Computed values

Task: estimate the r2SCAN+rVV10 result for Bi2Nb3Te5 [I-43m].
Answer: first-stage gravimetric tellurium release capacity 9.6 %